{"formula": "α-quartz GeO2", "sg": "P3121", "case": "Al on Ge's site next to Y on Ge's site, charge -1, spin 1/2, about C1 symmetry, nucleus: Ge with 4 O at 1.72 to 1.75 Å, 3.09 Å from the atom with the most spin", "xc": "r2SCAN on HSE06 geometries", "C_Q(⁷³Ge) [MHz]": 21.8, "site spin magnetisation (Voronoi-cell integration) [electrons]": -0.002}
{"formula": "monoclinic zirconium(IV) oxide", "sg": "No. 14", "case": "vacant oxygen site adjacent to a germanium dopant on a zirconium site, charge -1, spin 1/2, on the O site with 3 Zr at a mean 2.09 Å, about C1 symmetry, nucleus: Ge with 2 O at 1.88 to 1.93 Å, part of the defect and with the most spin", "xc": "PBEsol on HSE06 geometries", "C_Q(⁷³Ge) [MHz]": -38.8, "site spin magnetisation (Voronoi-cell integration) [electrons]": 0.406}